{"formula": "ScAgSn", "sg": "P-62m", "case": "r2SCAN structure", "xc": "r2SCAN + SOC + Boltzmann transport with a constant relaxation time", "remark": "the same calculation in r2SCAN missed its lab check on Hall coefficients for a constant mean free path; so anisotropic that a polycrystal's value can lie far from the mean", "ordinary weak-field Hall coefficient at 295 K (negative if electron-like) (field along a) [×10⁻¹⁰ m³/C]": -18.6, "ordinary weak-field Hall coefficient at 295 K (negative if electron-like) (field along c) [×10⁻¹⁰ m³/C]": 61.2, "ordinary weak-field Hall coefficient at 295 K (negative if electron-like) (averaged over directions) [×10⁻¹⁰ m³/C]": 8.03}
{"formula": "Nb₄CuSi", "sg": "P4/mcc, tetragonal", "case": "r2SCAN structure", "xc": "LAK + Boltzmann transport with a constant mean free path", "remark": "the same calculation in r2SCAN missed its lab check; the mean Hall coefficient's sign depends on the scattering that is assumed; so anisotropic that a polycrystal's value can lie far from the mean", "ordinary weak-field Hall coefficient at 295 K (negative if electron-like) (field along a) [×10⁻¹⁰ m³/C]": -1.82, "ordinary weak-field Hall coefficient at 295 K (negative if electron-like) (field along c) [×10⁻¹⁰ m³/C]": 3.58, "ordinary weak-field Hall coefficient at 295 K (negative if electron-like) (averaged over directions) [×10⁻¹⁰ m³/C]": -0.022}
{"formula": "CaPdSi", "sg": "P21/c", "case": "r2SCAN structure, axes b < a < c", "xc": "PBEsol + Boltzmann transport with a constant mean free path", "remark": "the same calculation in r2SCAN missed its lab check; a component's sign depends on the scattering that is assumed", "ordinary weak-field Hall coefficient at 295 K (negative if electron-like) (averaged over directions) [×10⁻¹⁰ m³/C]": 0.441}
{"formula": "LuPt₂Si₂", "sg": "I4/mmm, tetragonal", "case": "r2SCAN structure", "xc": "HSE06 + Boltzmann transport with a constant relaxation time", "remark": "the same calculation in r2SCAN missed its lab check on Hall coefficients for a constant mean free path; a component's sign depends on the scattering that is assumed", "ordinary weak-field Hall coefficient at 295 K (negative if electron-like) (field along a) [×10⁻¹⁰ m³/C]": 1.61, "ordinary weak-field Hall coefficient at 295 K (negative if electron-like) (field along c) [×10⁻¹⁰ m³/C]": -1.14, "ordinary weak-field Hall coefficient at 295 K (negative if electron-like) (averaged over directions) [×10⁻¹⁰ m³/C]": 0.694}
{"formula": "Zr₅Ni₄Al", "sg": "P4/m, tetragonal", "case": "r2SCAN structure", "xc": "HSE06 + Boltzmann transport with a constant relaxation time", "remark": "the same calculation in r2SCAN missed its lab check on Hall coefficients for a constant mean free path", "ordinary weak-field Hall coefficient at 295 K (negative if electron-like) (field along a) [×10⁻¹⁰ m³/C]": 2.69, "ordinary weak-field Hall coefficient at 295 K (negative if electron-like) (field along c) [×10⁻¹⁰ m³/C]": 5.33, "ordinary weak-field Hall coefficient at 295 K (negative if electron-like) (averaged over directions) [×10⁻¹⁰ m³/C]": 3.57}
{"formula": "Ni5Ga3Sn2", "sg": "Cmcm", "case": "r2SCAN structure, axes a < c < b", "xc": "r2SCAN + SOC + Boltzmann transport with a constant relaxation time", "remark": "the same calculation in r2SCAN missed its lab check on Hall coefficients for a constant mean free path; so anisotropic that a polycrystal's value can lie far from the mean", "ordinary weak-field Hall coefficient at 295 K (negative if electron-like) (field along a) [×10⁻¹⁰ m³/C]": 2.47, "ordinary weak-field Hall coefficient at 295 K (negative if electron-like) (field along b) [×10⁻¹⁰ m³/C]": 0.688, "ordinary weak-field Hall coefficient at 295 K (negative if electron-like) (field along c) [×10⁻¹⁰ m³/C]": 1.25, "ordinary weak-field Hall coefficient at 295 K (negative if electron-like) (averaged over directions) [×10⁻¹⁰ m³/C]": 1.47}
{"formula": "CsCl-type LiPd", "sg": "Pm-3m", "case": "r2SCAN structure", "xc": "r2SCAN + Boltzmann transport with a constant mean free path", "remark": "this method missed its lab check", "ordinary weak-field Hall coefficient at 295 K (negative if electron-like) [×10⁻¹⁰ m³/C]": -0.895}
{"formula": "BaNb₇O₉", "sg": "P4/mmm, tetragonal", "case": "r2SCAN structure", "xc": "PBEsol + Boltzmann transport with a constant relaxation time", "remark": "the same calculation in r2SCAN missed its lab check on Hall coefficients for a constant mean free path; so anisotropic that a polycrystal's value can lie far from the mean", "ordinary weak-field Hall coefficient at 295 K (negative if electron-like) (field along a) [×10⁻¹⁰ m³/C]": 2.23, "ordinary weak-field Hall coefficient at 295 K (negative if electron-like) (field along c) [×10⁻¹⁰ m³/C]": -1.55, "ordinary weak-field Hall coefficient at 295 K (negative if electron-like) (averaged over directions) [×10⁻¹⁰ m³/C]": 0.973}